Computed values

INa₂O₆Sc in R3̄
functional: HSE
E_form: -1.69 eV per atom

La₄O₁₂Ti₃ in R3̄
functional: r²SCAN
total (electronic + ionic) dielectric constant: 58.5

B20 AlPd, [110], [001] shear strain component = +0.75%
functional: r²SCAN
D(E) averaged from about 0.2 eV below to about 0.2 eV above E_F: 0.255 states/eV per atom
energy difference ΔE with respect to the unstrained lattice: 0.180 meV atom⁻¹
shear stress: 0.542 GPa

RhSn₂ in I4/mcm, biaxial ε_∥ = +1%, (110) plane
functional: r²SCAN
calculated VBM–CBM gap: 0.00 eV
measured: unstrained RhSn2 (C16, I4/mcm): band gap = 0 eV (a metal, no gap)